## amorphous HfO2 with 6.7 OH per nm², Cl atom (bonded to Ti; accepting 3 H bonds from O; one of 3 alike) of intact adsorbed TiCl4, coverage 0.84 per nm²
r2SCAN on r2SCAN+rVV10 geometries results
remark: one small patch, and a learned potential made the glass; a bond of the surface opens
ground-state QTAIM charge of Cl: -0.69 e
Bader charge of Cl with the core hole (hole charge included): 0.02 e
screening electrons gained by the adsorbate with the core hole (Bader count, which overstates charge transfer): 0.17
spread of initial-state Cl 2p3/2 binding-energy shifts over like sites (maximum minus minimum): 0.27 eV

## AlMe2Cl adsorbed on α-cristobalite SiO2(101) with 2.4 OSiMe3 and 2.4 OH per nm², coverage 0.61 per nm², intact
rev-vdW-DF2//r2SCAN+rVV10 results
remark: not checked against measurements; distant slab atoms move, so it may depend on the cell's size; one of several forms of this termination; counts from the monomer, though the vapour can be largely dimers
Ead (negative values indicate attraction to the surface): -0.99 eV